Calculated properties

cubic LaBi3Al4O12 in Im-3m
functional: r²SCAN
formation energy: -2.61 eV atom⁻¹

monoclinic AgCuO2 in C2/m
functional: LDA
remark: doubtful: it includes the strain energy of another functional's geometry
formation energy: -0.46 eV atom⁻¹